Calculations on 9R perovskite barium metasilicate with r2SCAN yield an enthalpy of formation of -3.0 eV per atom. Experiment gives BaSiO3 (orthorhombic, P212121) a formation enthalpy of -1608 kJ/mol, or -3.333 eV/atom. Calculations on δ′-strontium metasilicate with r2SCAN yield an enthalpy of formation of -3.2 eV per atom. When SrSiO3 (C2/c) is measured, the formation enthalpy is -1633.9 kJ/mol (298 K). With r2SCAN, we obtain for half-Heusler YNiBi in F-43m an enthalpy of formation of -0.8 eV per atom. With r2SCAN+U, we obtain for tetragonal Cl2 Mn3 O8 Sr4 in #139 an enthalpy of formation of -2.6 eV per atom. Calculations on monoclinic MoO3 (molybdic anhydride) in #7 with r2SCAN+rVV10 yield an enthalpy of formation of -2.0 eV per atom. Measurements on MoO3 (orthorhombic MoO3 type, Pnma) find a formation enthalpy of -180.3 kcal/mol, or -1.955 eV/atom (298 K). With r2SCAN+rVV10, we obtain for orthorhombic Hg1 Se4 Zn3 in #31 an enthalpy of formation of -0.7 eV per atom. With r2SCAN, we obtain for orthorhombic Ca1 O4 Tl2 in #63 an enthalpy of formation of -1.5 eV per atom. With r2SCAN, we obtain for monoclinic C2 La1 Li1 N4 in #11 an enthalpy of formation of -0.9 eV per atom. With r2SCAN, we obtain for orthorhombic Ba1 Ge1 O4 Sr1 in #19 an enthalpy of formation of -2.7 eV per atom. Calculations on tetragonal Cu1 Mn1 O6 Te1 in #102 with r2SCAN+U yield an enthalpy of formation of -1.3 eV per atom. Calculations on CsGaS2-mC16 with r2SCAN+rVV10 yield an enthalpy of formation of -1.3 eV per atom. With r2SCAN, we obtain for cubic Lu2 Mg1 S4 in #227 an enthalpy of formation of -2.2 eV per atom.